Compound & Case & Theory & Remark & ΔE_FS of a substitutional solute, bulk CoSi₂ site to CoSi₂ fracture surface (negative if bound) [eV] \\
\hline
substitutional W on the Si site at the Si-terminated CoSi₂(111)/Ru(0001) coincidence interface & 0.86 nm² of interface per solute atom, supercell with 7:13 surface cells, rotation angle 5.2°, in-plane strains in Ru of 2% and 2% & DFT-r2SCAN & not checked against measurements; an idealized interface, with no sites tried inside the Ru; the conductor would break within itself first & -0.34 \\